According to r²SCAN on HSE06 geometries, an oxygen–tin divacancy in rutile SnO2 (charge -1, spin 1/2, about C1 symmetry, nucleus: Sn with 6 O at 2.02 to 2.08 Å, 3.93 Å from the atom with the most spin) (remark: the isotropic part lacks core polarization) has a ¹¹⁹Sn isotropic hyperfine parameter of 29.9 MHz and an anisotropic part (A∥ − a)/2 of the ¹¹⁹Sn hyperfine interaction of -0.45 MHz.